{"formula": "Lu4Si3GeO14", "sg": "R-3m", "xc": "B1WC", "calculated minimum direct band gap [eV]": 6.566, "median energy of optical excitations [eV]": 12.49}